compound  system  theory  remark  net Ir growth per cycle (100 °C) [atoms/nm²]  net Ir growth per cycle (200 °C) [atoms/nm²]
three-reactant thermal ALD of iridium on the Ir(111) facet, with an IrCl(CO)₃ dose, then a NH₃ dose, then a H₂ dose  doses: 10 Pa for 2 s then 100 Pa for 10 s then 100 Pa for 10 s, with 5 s purges  a mean-field microkinetic model on optB88-vdW//rev-vdW-DF2 (worse than guessing on published processes)  this model missed its lab check; the model has no sink for the precursor's carbon, so any that stays limits growth; self-limited growth  0.74  10